At the GW (G0W0 from PBE) level, rhombohedral LiCoOSe [R3m] (pressurized to 6 GPa) shows a computed minimum direct band gap of 0.961 eV.